Calculations on the (110) surface of CuZnF4 (C2/c) (ending in F over half a plane of Cu and F) with r²SCAN yield an empty surface states below conduction bottom of 0.66 eV and a tensile surface stress averaged over directions of 0.5 N/m.